Computed values

CaSc2Zn9 (C2/m) by DFT (r2SCAN) → cell length a 9.135 Å, unit-cell parameter b 5.274 Å, lattice parameter c 8.887 Å
Sr₂SnO₄ (P4₂/ncm) by hybrid DFT (HSE06) → cell length a 5.779 Å, lattice parameter c 12.43 Å
Ag14SnGe (Amm2) by DFT (r2SCAN) → cell length a 9.476 Å, unit-cell parameter b 5.964 Å, lattice parameter c 10.07 Å
Ta₃PdPt₂ (P4/mmm) by DFT (r2SCAN) → cell length a 2.801 Å, lattice parameter c 12.31 Å, mass density 17.86 g cm⁻³, mean NN distance 2.801 Å, mean interatomic distance between palladium and its 12 nearest neighbouring atoms 2.836 Å